Calculated properties

CH$_3$CH$_2$I* dissociation to CH$_3$CHI* and H* on the Mo(110) surface at a Cp precoverage of 2.3 nm⁻², simulation cell of 1.75 nm² in the surface plane / harmonic transition-state theory on r2SCAN+rVV10//rev-vdW-DF2 (remark: the same calculation in rev-vdW-DF2 missed its lab check on clean surfaces' barriers; only an estimate, as no saddle converged; may be too fast, as any rise to the separated fragments isn't counted; a reactant or product has no intact minimum; further bonds break past the saddle) / log10 of the forward rate constant in s⁻¹ (200 °C) 11.4 / log10 of the forward rate constant in s⁻¹ (300 °C) 11.5 / log10 of the forward rate constant in s⁻¹ (400 °C) 11.6
MoCl$_4$* → MoCl$_3$* + Cl* on Si-terminated tetragonal MoSi$_2$(112) with 8.1 Cl/nm² preadsorbed, simulation cell of 1.24 nm² in the surface plane / harmonic transition-state theory on r2SCAN+rVV10//rev-vdW-DF2 (remark: the same calculation in rev-vdW-DF2 missed its lab check on clean surfaces' barriers; the layer has a lower arrangement that the search missed; the surface itself rearranges; may include a further rebuilding of the surface; no saddle, and the path may rise further; may be too fast, as any rise to the separated fragments isn't counted) / log10 of the reaction probability per collision from the gas (300 °C, if the layer doesn't block it) -22.0
RuF₅* → RuF₄* + F* on Ru(0001) precovered with 7.9 NH/nm², 1.02 nm² surface supercell / rev-vdW-DF2 (remark: the layer rearranges into a higher form than its reference, and a lower one may exist) / Ru-F distance in the transition state (breaking bond) 2.70 Å / magnitude of the transition state's imaginary frequency (rigid slab) 114 cm-1 / net Bader charge on the adsorbate in the transition state -1.79 e / zero-point correction to the forward barrier -0.04 eV
[Au(C$_3$H$_3$N$_2$)$_2$]⁻ anion in water, linear, singlet, ligand bound by 2 ring N; ligand, in any protonation state: imidazole / ωB97M-V/SMD//B3LYP-D4 with no outer waters / Wiberg bond order from Au to the ligand's ring N 0.42